Task: estimate the PBE result for tetragonal CsSrClI2 (P4/mmm).
Answer: effective mass of electrons 0.35 m₀

Task: estimate the LAK result for Ca2HfSnO6 (Amm2).
Answer: effective mass of electrons 0.39 m₀

Task: estimate the PBE result for trigonal MgSn5O6 (P3m1) (remark: doubtful).
Answer: effective mass of electrons 0.73 m₀

Q: What does PBEsol give for HfTi3O8 (C2/m) (remark: doubtful)?
A: The effective mass of electrons is 0.91 m₀.

Task: estimate the PBEsol result for TaP2VO10 (Amm2).
Answer: effective mass of electrons 2.29 m₀

Task: estimate the LDA result for h-boron nitride (+1% uniaxial deformation along [1-100]).
Answer: effective mass of electrons 0.50 m₀

Task: estimate the PBE result for monoclinic HfZrTi2O8 (C2/m) (+1% equibiaxial strain in (100), other strain components zero) (remark: doubtful).
Answer: effective mass of electrons 0.98 m₀

Task: estimate the r2SCAN result for Na2MgC2O6 (R-3) (at 5 GPa).
Answer: effective mass of electrons 1.26 m₀

Q: What does PBE give for Hf2ZrTiO8 (Cm)?
A: The effective mass of electrons is 1.07 m₀.

Task: estimate the LDA result for orthorhombic CsHgSbSe3 (Cmc21) (biaxially strained by -1% in the (100) plane).
Answer: effective mass of electrons 0.19 m₀

Q: What does MS2 give for rhombohedral SnGe4STe4 (R3m)?
A: The effective mass of electrons is 0.28 m₀.

Task: estimate the PBE result for tetragonal barium aluminum tantalate (P4/mmm) (+3.6% shear deformation between [100] and [001]) (remark: doubtful).
Answer: effective mass of electrons 0.43 m₀